DFT results

Calculations on monoclinic Ca3UZr2N6 (calcium uranium zirconium nitride) [C2/m] with DFT-r2SCAN yield a maximum ρλ over the transport axes of 37.8 ×10⁻¹⁶ Ω m² and a spin polarization P of the electric current of -5 %.
Calculations on trigonal La3Ag2In intermetallic [P-3m1] with DFT-r2SCAN yield a maximum ρλ over the transport axes of 29.7 ×10⁻¹⁶ Ω m² and a spin polarization P of the electric current of -17 %.
Calculations on rhombohedral Hf8CN4 [R-3m] with DFT-r2SCAN yield a maximum ρλ over the transport axes of 17.4 ×10⁻¹⁶ Ω m².
With DFT-r2SCAN, we obtain for tetragonal Y2Ni4RhSi3 (yttrium nickel rhodium silicide) [P-4m2] a maximum ρλ over the transport axes of 22.4 ×10⁻¹⁶ Ω m².
With DFT-r2SCAN, we obtain for orthorhombic BaPd2In5 intermetallic [Immm] a maximum ρλ over the transport axes of 26.4 ×10⁻¹⁶ Ω m².
Calculations on orthorhombic CaGa2Al4 intermetallic [Cmmm] with DFT-r2SCAN yield a maximum ρλ over the transport axes of 14.9 ×10⁻¹⁶ Ω m².
With r2SCAN+rVV10, we obtain for Mn2PtTe6 [P-31m] a maximum ρλ over the transport axes of 30.6 ×10⁻¹⁶ Ω m² and a spin polarization P of the electric current of 43 %.
Calculations on tetragonal Sr4AuN (strontium gold nitride) [I4_1/a] with DFT-r2SCAN yield a maximum ρλ over the transport axes of 94.6 ×10⁻¹⁶ Ω m².
With DFT-r2SCAN, we obtain for Sc3Zn2 [P4/mmm] a maximum ρλ over the transport axes of 31.9 ×10⁻¹⁶ Ω m² and a spin polarization P of the electric current of 3 %.
With DFT-r2SCAN, we obtain for monoclinic Co3RhSb4 (cobalt rhodium antimonide) [P2/m] a maximum ρλ over the transport axes of 20.2 ×10⁻¹⁶ Ω m².
Calculations on tetragonal MnFeCo2 intermetallic [P4/mmm] with DFT-r2SCAN yield a maximum ρλ over the transport axes of 15.6 ×10⁻¹⁶ Ω m² and a spin polarization P of the electric current of 89 %.
With DFT-r2SCAN, we obtain for orthorhombic LaCu2Sn intermetallic [Pmmn] a maximum ρλ over the transport axes of 29.3 ×10⁻¹⁶ Ω m².
Calculations on hexagonal ScTi2B6 (scandium titanium boride) [P6/mmm] with DFT-r2SCAN yield a maximum ρλ over the transport axes of 15.1 ×10⁻¹⁶ Ω m².
Calculations on orthorhombic Hf3Pd4Ge2Si2 [Immm] with DFT-r2SCAN yield a maximum ρλ over the transport axes of 109 ×10⁻¹⁶ Ω m².
With DFT-r2SCAN, we obtain for hexagonal Ca6PdSi2 (calcium palladium silicide) [P-62m] a maximum ρλ over the transport axes of 49.4 ×10⁻¹⁶ Ω m² and a spin polarization P of the electric current of 21 %.
Calculations on tetragonal Sr2RhPt3Sn4 intermetallic [P-4m2] with DFT-r2SCAN yield a maximum ρλ over the transport axes of 54.2 ×10⁻¹⁶ Ω m².
Calculations on Ge2SbSe3 [P21/m] with r2SCAN+rVV10 yield a maximum ρλ over the transport axes of 282 ×10⁻¹⁶ Ω m².
With DFT-r2SCAN, we obtain for trigonal Co2RuIr2 intermetallic [P-3m1] a maximum ρλ over the transport axes of 20.3 ×10⁻¹⁶ Ω m².
With DFT-r2SCAN, we obtain for Sc4RuRh3 [Pmmm] a maximum ρλ over the transport axes of 17.5 ×10⁻¹⁶ Ω m².
With DFT-r2SCAN, we obtain for tetragonal PdPt4Au intermetallic [P4/mmm] a maximum ρλ over the transport axes of 8.79 ×10⁻¹⁶ Ω m² and a spin polarization P of the electric current of 6 %.
With DFT-r2SCAN, we obtain for tetragonal Hf4CrZn3 intermetallic [P4/mmm] a maximum ρλ over the transport axes of 63.3 ×10⁻¹⁶ Ω m² and a spin polarization P of the electric current of -19 %.
Calculations on orthorhombic TiVPd4 intermetallic [Pmmm] with DFT-r2SCAN yield a maximum ρλ over the transport axes of 19.9 ×10⁻¹⁶ Ω m².
With DFT-r2SCAN, we obtain for TiNb6Rh2 [C2/m] a maximum ρλ over the transport axes of 16.0 ×10⁻¹⁶ Ω m².
Calculations on orthorhombic Ti5Ir6Ga intermetallic [Immm] with DFT-r2SCAN yield a maximum ρλ over the transport axes of 61.4 ×10⁻¹⁶ Ω m².